First-principles data

PBEsol line-up and work functions (HSE06 valence edge cancels) run on Ag electrode on GaP(110) with a spacer of BeTe 3 planes thick finished: pinning slope S = 0.33
PBEsol line-up and work functions (HSE06 valence edge cancels) run on iridium on the (110) surface of silicon finished: pinning slope S = 0.10
PBEsol line-up and work functions (HSE06 valence edge cancels) run on Rh/1-layer BeTe/Si(110) heterostructure finished: pinning slope S = 0.15